Compound	Space group	Case	Theory	Remark	Isotropic hyperfine parameter a for zirconium-91 [MHz]
HfZrO4	#7	silver dopant on a hafnium site (AgHf), polar orthorhombic phase, Hf and Zr in alternate (001) planes, charge 0, spin 1/2, about C1 symmetry, nucleus: Zr with 7 O at 2.02 to 2.27 Å, 2.1 Å from the atom with the most spin	DD-PBE0 on HSE06 geometries	hardly checked against measurements for such a metal; the isotropic part is numerically unsure by about 3 MHz; the isotropic part lacks core polarization	11.8
monoclinic ZrO2	-	fluorine-yttrium pair (FO–YZr), charge +1, spin 1/2, on the O site with 3 Zr at a mean 2.09 Å, about C1 symmetry, nucleus: Zr with 7 O at 2.05 to 2.28 Å, 2.18 Å from the atom with the most spin	PBEsol on HSE06 geometries	the isotropic part is numerically unsure by about 3 MHz; the isotropic part lacks core polarization	7.37
monoclinic HfO2	-	magnesium-zirconium pair (MgHf–ZrHf), charge -1, spin 1/2, about C1 symmetry, nucleus: Zr with 7 O at 1.97 to 2.32 Å, part of the defect, 4.33 Å from the atom with the most spin	PBEsol on HSE06 geometries	this charge is never the stable one; the isotropic part is numerically unsure by about 3 MHz; the isotropic part lacks core polarization	-0.36
wurtzite AlN	P63mc	Zr on Al's site next to a vacancy of Al, charge +1, spin 3/2, about Cs symmetry, nucleus: Zr with 5 N at 1.96 to 2.93 Å, part of the defect, 4.45 Å from the atom with the most spin	HSE06	the ground state is unsure; the isotropic part is numerically unsure by about 3 MHz; the isotropic part lacks core polarization	1.39